Computed values

With r2SCAN+rVV10, we obtain for interstitial As in cristobalite-like GeSe2 (I-42d) (remark: this charge state isn't settled) a r$_{min}$(As–Se), charge state q = +3 of 2.62 angstrom and a r$_{min}$(As–Se), charge state q = +1 of 2.40 angstrom.